Task: estimate the r²SCAN+rVV10 result for C11H6ClO3P (space group P-1).
Answer: ΔE_f -0.31 eV/atom

Q: What does r²SCAN+U+rVV10 give for CsHgCrBr6 (space group P312)?
A: The m_e* is 22.00 m_e.

Q: What does r²SCAN give for K2PO3F (space group Pnma)?
A: The electron m* (∥ a) is 0.48 m_e, the effective mass of electrons along the crystallographic c axis is 0.57 m_e and the electron effective mass along b is 0.57 m_e.

Task: estimate the HSE06 with spin–orbit coupling result for stannite SnHgCu2S4.
Answer: effective mass of holes m_h along the highest-mass direction 0.80 m_e, hole density-of-states effective mass 0.80 m_e and effective density of states in the valence band at 300 K 1.8e+19 cm^-3